DFT results

We ran r2SCAN meta-GGA on the cubic ScN (100) surface (top layer ScN, then ScN) and found that its outward relaxation of surface Sc atoms relative to the slab center is -0.06 Å and its outward relaxation of surface N atoms relative to the slab center is -0.06 Å.
When the (010) surface of Y2RuIrGa [Imm2] (ending in Y over RuIrGa) is calculated with r2SCAN meta-GGA, the γ_surf is 1.3 J/m^2.
When the V_{H} defect in Rb3PdH5 [P4/mbm, No. 127] (site 2b at 0 0 0.5) is calculated with r2SCAN with HSE06 band edges (remark: further charges may be stable), the ZPL energy for hole capture by the 0 charge state is 2.56 eV, the lattice reorganization energy λ (h⁺ capture, initial q = 0) is 0.60 eV, the mean phonon energy of the q → q + 1 hole-capture transition with q = 0 is 54 meV, the lower bound on the Huang–Rhys factor S for hole capture in charge state 0 is 11.1, the classical activation barrier to radiationless hole capture at a centre of charge 0 is 1.60 eV and the vertical emission energy for radiative hole capture by the 0 state is 1.96 eV.
When the (0001) surface of Y10Sn3Sb3 [P-62m] (ending in Y3Sb3 over 2 Y and, on the other side, ending in 2 Y over Y3Sn3) is calculated with r2SCAN meta-GGA, the average surface formation energy is 0.97 J/m^2 and the tensile surface stress averaged over both faces and all in-plane directions is 0.6 N/m.
We ran r2SCAN+rVV10 on the Ag2CdGeTe3Se (010) surface [Cm, No. 8] (top layer AgTe, then AgTe, from the bulk band edges) and found that its electron affinity χ is 5.2 eV.
We ran HSE06 hybrid DFT on Co on Ga's site in In3GaO6 [Ia-3] and found that its E(+/0) - E_VBM is 0.78 eV, its E_CBM - E(+/0) is 1.96 eV, its E(0/−) - E_VBM is 1.77 eV and its E_CBM - E(0/−) is 0.98 eV.
We ran r2SCAN meta-GGA on a randomly mixed alloy of W0.5Ta0.5 [Im-3m, No. 229] and found that its formation enthalpy is -0.1 eV/atom.
When the S_{i} defect in Ba2TiS4 [P21/m, No. 11] (in the growth that favours it most) is calculated with r2SCAN+rVV10 with HSE06 band edges, the defect formation enthalpy with the Fermi energy at midgap is 0.54 eV.
When the L10 PdZn (100) surface [P4/mmm, No. 123] (top layer half a plane of Zn, then Pd) is calculated with r2SCAN meta-GGA, the outward relaxation of surface Zn atoms relative to the slab center is -0.10 Å.
We ran r2SCAN meta-GGA on Si in dilute solid solution in η-carbide-type Ti3Cu3O (remark: it replaces Cu) and found that its ΔH_soln (at solute saturation) is 0.11 eV and its solute-induced volume change is -0.9 Å³ per solute atom.
When the V_{Ca} defect in NaCa2IO6 [P21/c, No. 14] is calculated with r2SCAN with HSE06 band edges, the E(3+/2+) - E_VBM is 0.37 eV, the E_CBM - E(3+/2+) is 4.52 eV, the E(2+/+) - E_VBM is 0.79 eV, the E_CBM - E(2+/+) is 4.10 eV, the E(−/2−) - E_VBM is 2.19 eV and the E_CBM - E(−/2−) is 2.69 eV.
We ran r2SCAN+rVV10 on the Ba5Bi2P (100) surface [C2/c, No. 15] (top layer Ba, then Ba and Bi) and found that its work function is 2.3 eV.
We ran r2SCAN meta-GGA on the Ba7Nb(BO3)6 (10-10) surface [R-3, No. 148] (top layer 2 O, then BaB2O, from the bulk band edges) and found that its electron affinity χ is 1.2 eV.
When the Zn_{Ga} defect in ZnGa2Se4 [P-42m, No. 111] is calculated with r2SCAN with HSE06 band edges (remark: further charges may be stable), the emission linewidth at 300 K for electron capture by the 0 charge state is 0.34 eV.
When the (10-14) surface of BaGaGe [P63/mmc] (ending in GaGe over GaGe and 4 Ba) is calculated with r2SCAN meta-GGA, the outward relaxation of surface Ge atoms relative to the slab center is -0.27 Å and the outward relaxation of surface Ga atoms relative to the slab center is -0.30 Å.
When the (110) surface of Zr3Ge [P42/n] (ending in 2 Zr over ZrGe) is calculated with r2SCAN meta-GGA, the γ_surf is 1.7 J/m^2.